First-principles data

magnesium metasilicate in #14, +1% (100) biaxial strain; HSE06; electron band mass 0.43 mₑ